Calculated properties

Task: estimate the HISS result for BaAu4As2(100) surface (C2/m) (12.0 Å thick film) (remark: doubtful: it includes the strain energy of another functional's geometry).
Answer: surface energy γ 0.53 J/m^2